HSE06 predicts that an interstitial nitrogen atom in cubic C (space group Fd-3m) (charge 0, spin 1/2, about C2v symmetry, nucleus: C with 1 N at 1.27 Å and 2 C at 1.42 Å, with the most spin) has a ¹³C hyperfine tensor eigenvalue with the smallest absolute value of 7.96 MHz, an intermediate-magnitude principal value of the ¹³C hyperfine tensor of 8.69 MHz, a ¹³C hyperfine principal value A_zz (largest in magnitude) of 258 MHz and a core-polarization contribution to the ¹³C isotropic hyperfine coupling constant of -99.1 MHz.

HSE06 predicts that interstitial C next to interstitial H in 4H-SiC (space group P63mc) (4H polytype, charge 0, spin 1/2, about Cs symmetry, nucleus: C with 1 C at 1.40 Å and 2 Si at 1.77 to 1.78 Å, part of the defect and with the most spin) has a ¹³C hyperfine tensor eigenvalue with the smallest absolute value of -9.20 MHz, an intermediate-magnitude principal value of the ¹³C hyperfine tensor of -10.1 MHz, a ¹³C hyperfine principal value A_zz (largest in magnitude) of 156 MHz and a core-polarization contribution to the ¹³C isotropic hyperfine coupling constant of -63.6 MHz.